Computed values

formula; symmetry; method; bulk modulus K [GPa]
Hf2Sb; I4/mmm; GGA-PBEsol; 125
Li4Mg2Mn2Sc3AlO12; #3; r²SCAN+U; 145